O interstitial at the As core of the perfect 60° dislocation in GaAs [F$\bar{4}$3m] (Burgers vector 1/2⟨110⟩, line along ⟨110⟩, glide plane (111), core structure: glide set, with a 5/7 ring and a single period, one defect per 16.0 Å of line) was studied in r2SCAN (remark: not checked against measurements), where its ε(+2/0) − E$_{VBM}$,bulk at the core equals 0.44 eV.
Si on Al's site at the perfect basal screw dislocation in AlN [P63mc] (Burgers vector 1/3⟨11-20⟩, line along ⟨11-20⟩, core structure: shuffle set, in the middle of a six-membered ring, one defect per 12.4 Å of line) was studied in r2SCAN (remark: not checked against measurements), where its ε(+1/-1) − E$_{VBM}$,bulk at the core equals 3.44 eV.
Mo on Si's site at the Si core of the basal 90° Shockley partial in SiC [P63mc] (4H polytype, Burgers vector 1/3⟨1-100⟩, line along ⟨11-20⟩, glide plane (0001), core structure: glide set, with the single-period reconstruction, one defect per 12.3 Å of line) was studied in r2SCAN (remark: not checked against measurements), where its ε(+1/0) − E$_{VBM}$,bulk at the core equals 1.04 eV, its ε(0/-1) − E$_{VBM}$,bulk at the core equals 1.86 eV, its bulk defect level (+2/+1) above E$_{v}$ equals 0.33 eV and its bulk defect level (+1/0) above E$_{v}$ equals 0.88 eV.